Ag4TaNb3O12 (silver tantalum niobium oxide) in Im-3m by r2SCAN+rVV10 -> electron effective mass 0.42 electron masses
Ti2WRu intermetallic in P4/mmm, neutral W vacancy (V_W), 32-atom supercell by DFT (PBEsol) -> density of states within about 0.4 eV of the Fermi level 0.893 states/eV per atom
CaPtAs (calcium platinum arsenide) in P-6m2, (11-20) slab, 6.3 Å slab by PET-MAD-S 1.6 (machine-learned potential) -> surface energy 1.07 J/m²
IrRh6Zn intermetallic in P4/mmm, neutral antisite Zn on the Rh sublattice (Zn_Rh) (next to 2 Ir, 8 Rh and 2 Zn), 32-atom supercell by r2SCAN meta-GGA -> mean outward shift of the defect site's first shell of neighbours 0.004 Å, largest shift of a host atom 0.029 Å
Nb8BC3 in C2/m by r2SCAN meta-GGA -> density of states within about 0.4 eV of the Fermi level 0.511 states/eV per atom, energy of mixing from Nb2C and Nb2B in the Pnnm structure -6.087 meV/atom
Hf2Zr10AlGaSb4 in Imm2 by r2SCAN meta-GGA -> volume 22.0 Å³ per atom
trigonal lithium hexafluorozirconate, (11-20) slab, 10.0 Å slab by r2SCAN+D3(BJ)-ATM -> ionization energy 8.71 eV
Mg5Ni intermetallic in P4/mmm by r2SCAN meta-GGA -> lattice constant a 3.134 Å, lattice constant c 11.83 Å, density 2.575 g/cm³, mean distance to the nearest neighbour 2.889 Å, shortest distance between two atoms 2.644 Å
CuCoNiS4 (copper cobalt nickel sulfide) in Imma, neutral antisite Ni on the S sublattice (Ni_S) (next to 1 Co, 1 Cu and 2 Ni), 28-atom supercell by HSE06 hybrid DFT -> density of states within about 0.4 eV of the Fermi level 0.086 states/eV per atom
LaOH in R-3m by r2SCAN meta-GGA -> lattice constant a 4.040 Å, lattice constant c 20.03 Å
ZnSnPSb in Cc, (010) surface, 8.4 Å film by HISS -> ionization energy 5.44 eV
benitoite-type BaSi4O9 by HSE06 hybrid DFT (remark: doubtful: it includes the strain energy of another functional's geometry) -> formation energy -2.98 eV per atom